Calculations on CdMn2O3 [Imm2, #44] with PBE with ACBN0's U's yield a mean U of the most electronegative anion's p shell by ACBN0 of 5.2 eV.

Calculations on Ba2PbMoO6 [R3] with PBEsol with ACBN0's U's yield a mean U of the most electronegative anion's p shell by ACBN0 of 7.0 eV.